Computed values

CaPd₂Ag₄ (space group I4/mmm, No. 139) by r2SCAN+SOC -> density of states within about 0.4 eV of the Fermi energy 0.313 states/eV per atom
TaSi₂ (space group P3₂12, No. 153), Mg_Ta center, 1 in every 9 substituted by r²SCAN -> density of states within about 0.4 eV of the Fermi energy 0.261 states/eV per atom
B20 PtAl (space group P213) by HSEsol -> density of states within about 0.4 eV of the Fermi energy 0.192 states/eV per atom
Pt₂B (space group P6₃/mmc, No. 194) by BLYP -> density of states within about 0.4 eV of the Fermi energy 0.481 states/eV per atom
Zr₂Si (space group I4/mcm, No. 140), Zn_Zr center, 1 in every 16 substituted by optB86b-vdW -> density of states within about 0.4 eV of the Fermi energy 0.667 states/eV per atom
SrAg2Al3 (space group P6/mmm), Au substituting for Ag, 1 in 12 by r²SCAN -> density of states within about 0.4 eV of the Fermi energy 0.261 states/eV per atom
FeMnCo₂Ni₈ (space group P-31m, No. 162) by DFT-LDA -> density of states within about 0.4 eV of the Fermi energy 1.378 states/eV per atom, spin polarization P close to the Fermi level -30.67 %, maximum spin magnetic moment on a single atom 2.636 μ_B
Ca₅Pd₂Ge (space group Fmmm, No. 69), Ca_Pd⁰ center (site 2 of 2), 32-atom supercell by r2SCAN+SOC -> density of states within about 0.4 eV of the Fermi energy 0.555 states/eV per atom